Computed values

Formula & Space group & Functional & Result \\
\hline
Zn2CaK3F9 & P-3m1 & HSE06 & computed bandgap 7.22 eV \\
TiFeBi2O6 & C2/c & r²SCAN+U shifted to the HSE06 gap & long-wavelength index of refraction 2.49; high-frequency dielectric constant ε∞ 6.22; real part of the complex refractive index at 589 nm 2.66; birefringence Δn at long wavelengths 0.075; birefringence (λ = 589 nm) 0.098; lowest photon energy with direct absorption coefficient α_dir ≥ 1 μm⁻¹ 2.45 eV \\
TcCdBi2O6 & R3 & HSE06 & computed bandgap 2.54 eV \\
Nb2Au3 & I4/mmm & r2SCAN & spectral width of the hyperbolic regime 0.00 eV; mean interband ε″ (800–2500 nm) 39 \\